First-principles data

1. Hf$_2$SnS$_4$Se$_2$ [Cm]: HSE06+D3(BJ) computed max. energy gap near E$_F$ 1.388 eV, computed ε(lowest unoccupied) − ε(highest occupied) 1.388 eV
2. PdAu$_3$Cu$_2$In$_3$ [P$\bar{6}$2m]: HSE06 computed E$_g$ 0.00 eV
3. K$_2$NiO$_2$, (110) thin film, about 11 Å thick, with Co for the outermost Ni: HSE06 (remark: doubtful: differences from other cells or methods may come from unequal k-meshes, smearings or other settings) maximum site-projected spin moment 2.427 μB
4. Rb$_2$NaP [P6$_3$/mmc], neutral vacant Rb site (Va$_{Rb}$), 32-atom cell, from the pure elements: LDA (remark: doubtful: it includes the strain energy of another functional's geometry) ΔE$_f$ 1.20 eV